Simulation summary

According to r2SCAN+rVV10 with HSE06 band edges, SiC2N4 (110) with a Ni3Sn4 (001) overlayer (remark: this method failed a lab check: a barrier's change between two metals on one substrate) has an electron injection barrier of 3.32 eV and a hole injection barrier of 2.24 eV. At the r2SCAN with HSE06 band edges level, CuSe2 on ZnO(000-1) (remark: this method failed its lab check) shows an electron injection barrier of 1.63 eV and a hole injection barrier of 0.86 eV. At the r2SCAN+rVV10 with HSE06 band edges level, Pm-3m ZrIr3(100) on P-4m2 HgCdTe2(001) [zincblende (100)] (remark: this method failed a lab check: a barrier's change between two metals on one substrate) shows an electron injection barrier of -0.26 eV and a hole injection barrier of 0.69 eV. At the r2SCAN with HSE06 band edges level, 3C-SiC (110) contacted by VNi2 (remark: this method failed its lab check) shows an electron injection barrier of 0.79 eV and a hole injection barrier of 1.43 eV. At the r2SCAN+rVV10 level, SrBi2Ta2O9 (110) with a CoSn2 (100) overlayer (remark: this method failed a lab check: work of separation) shows a W_sep of 0.67 J/m². At the r2SCAN+rVV10 with HSE06 band edges level, Al3Sc (111)/wolframite-structured MgWO4 (010) shows an electron injection barrier of 0.46 eV. At the r²SCAN level, Ti2Ga on ZnO(0001) shows a specific interfacial energy of -3.46 J/m². At the r2SCAN+rVV10 level, SiC (110) (F-43m) with a GeSb2Te4 (0001) overlayer shows a W_sep of 0.76 J/m², a shortest nearest-neighbor distance across the interface of 2.20 Å and an interfacial dipole shift of -0.61 eV. At the r2SCAN+rVV10 level, Ga4GeO8 (20-1) with a Zr2Ni (110) overlayer shows a shortest nearest-neighbor distance across the interface of 2.23 Å and an interfacial dipole shift of -2.83 eV. At the HSE06+SOC level, a Ge/Si0.375Ge0.625 heterostructure grown on Si0.375Ge0.625(001) shows a ΔEc (Si0.375Ge0.625 relative to Ge) of -0.145 eV, a ΔEv (Ge relative to Si0.375Ge0.625) of 0.388 eV, a calculated bandgap of Ge of 0.695 eV and a calculated bandgap of Si0.375Ge0.625 of 0.938 eV. At the r²SCAN level, the Sc3Ru–amorphous SiO2 interface (remark: a learned potential made the glass) shows a gate electrode EWF of 3.370 eV, a work function of the metal surface exposed by separating the interface of 2.945 eV and an unrelaxed W_sep of 3.827 J/m². At the r²SCAN level, Na on CdSe(0001) shows a specific interfacial energy of -2.87 J/m². According to a dielectric-dependent hybrid+SOC, a β-Al0.5In0.25Ga1.25O3/β-Al0.5Ga1.5O3 heterostructure grown on β-Ga2O3(010) (remark: this method failed a lab check: barrier for holes) has a ΔEv (β-Al0.5In0.25Ga1.25O3 relative to β-Al0.5Ga1.5O3) of 0.034 eV. At the a dielectric-dependent hybrid+SOC level, a LaGaO3/BaTiO3 heterostructure grown on BaTiO3(001) shows a ΔEv (LaGaO3 relative to BaTiO3) of -0.335 eV, a calculated bandgap of LaGaO3 of 5.449 eV and a calculated bandgap of BaTiO3 of 3.187 eV. At the r2SCAN+rVV10 level, AgBr (100) with a Pt (100) overlayer (remark: this method failed a lab check: work of separation) shows a W_sep of 1.48 J/m². According to r2SCAN+rVV10 with HSE06 band edges, Ag(111) on ZrO2(111) (baddeleyite structure) has an electron injection barrier of 1.35 eV.